Simulation summary

We ran r²SCAN on Re on the Sn site in inverse spinel Zn2SnO4 (space group #91) (remark: the spin is unsure) and found that its local moment on the Re atom (charge 0, in its PAW sphere) is 2.52 μB.